Calculations on SnPbBr4 [P2/m] (+3.6% shear strain between [010] and [001]) with rVV10 yield a calculated energy band gap of 1.78 eV.
Calculations on SrMnSO2 [P4/mmm] with PET-OMat-S (machine-learned potential) (remark: not the ground state) yield a lowest zone-centre optic mode frequency (negative when imaginary) of -133.0 cm⁻¹.
With PBE, we obtain for orthorhombic ZnSnPAs [No. 24] (+1% isotropic strain within the (001) plane) an E(ε) − E(0) of 1.326 meV per atom and an average in-plane stress (tensile positive) of 0.890 GPa.
With r2SCAN, we obtain for trigonal Sn<sub>3</sub>S<sub>2</sub>Se [No. 164] (+3.6% shear deformation between [0001] and [1-100]) a calculated energy band gap of 0.00 eV.
With PBEsol0, we obtain for Sn2Ge2SSe3 [Pm] (at 1 GPa) a calculated direct band gap of 1.930 eV.
Calculations on rhombohedral ordered TiAl<sub>0.5</sub>Ga<sub>0.5</sub>O<sub>3</sub> [No. 146] (+3% isotropic strain within the (0001) plane) with vdW-DF-cx yield a total magnetic moment per atom of 0.20 μB per atom.
With PBE0@PBE, we obtain for GeSiO4 [F-43m] a calculated direct band gap of 6.779 eV.
Calculations on trigonal strontium gallium tin hydride (SrGaSnH) [No. 156] with PBEsol (remark: without LO-TO splitting) yield a highest phonon wavenumber at q = 0 (without LO–TO splitting) of 1187 cm⁻¹.
With PET-MAD-S 1.6 (machine-learned potential), we obtain for trigonal GaAlNAs [No. 156] an E<sub>f</sub> of -0.46 eV atom⁻¹.
Calculations on rhombohedral calcium zinc oxide (Ca<sub>2</sub>Zn<sub>3</sub>O<sub>5</sub>) [No. 160] with rigid-ion Morse (force field) (remark: without LO-TO splitting) yield a highest phonon wavenumber at q = 0 (without LO–TO splitting) of 708 cm⁻¹.
Calculations on hexagonal tin molybdenum selenide (SnMoSe<sub>4</sub>) [No. 187] (+2.25% isotropic strain within the (0001) plane) with LDA yield a volume per atom of 21.9 Å³/atom.
Calculations on tetragonal potassium scandium oxide (KScO<sub>2</sub>) [No. 141] with r2SCAN0 yield a calculated energy band gap of 5.40 eV.